First-principles data

With LDA, we obtain for a (110) slab of Cu (copper) (approx. thickness 10 Å, Fe instead of the outermost Cu) a total magnetic moment per atom of 0.76 μ_B/atom. With PBEsol, we obtain for the tetragonal RuSn<sub>2</sub>(101) surface in I4/mcm (10.6 Å thick film) a work function φ of 4.49 eV. Calculations on the (100) surface of InAlO3 in C2/m (12.6 Å film) with PBE yield a calculated electronic band gap of 2.57 eV. Calculations on C substituting for Ge (next to 2 Si and 2 Sn) in SnSi3Ge4 in Pmm2 (1 in 16) with PBEsol yield an a of 3.971 angstrom, a unit-cell edge length b of 7.910 angstrom, a length of lattice vector c of 5.630 angstrom, a mean distance between the dopant and its 4 nearest neighbours of 2.108 angstrom and a per-atom volume change ΔV/V<sub>0</sub> of -3.814 %. Calculations on the tetragonal RuCuAl<sub>4</sub>(100) surface in P4/nmm (8.3 Å thick film) with r²SCAN+SOC yield a density of electronic states g(E) within roughly 0.2 eV on either side of the Fermi level of 0.366 states/eV per atom. With RPBE, we obtain for the tetragonal NaAlGe(100) surface in P4/nmm (6.3 Å thick film) a work function φ of 3.59 eV. With r2SCAN, we obtain for the point defect Si<sub>Al</sub> in tetragonal ordered Sc<sub>0.75</sub>Al<sub>0.25</sub>N in I4/mmm (1 in every 4 substituted) an a of 4.485 angstrom, a length of lattice vector c of 8.646 angstrom, a mean distance between the dopant and its 6 nearest neighbours of 2.150 angstrom and a per-atom volume change ΔV/V<sub>0</sub> of 0.910 %. With RPBE, we obtain for the monoclinic IrCo(001) surface in C2/m (17.3 Å thick film) a total magnetic moment per atom of 0.76 μ_B/atom.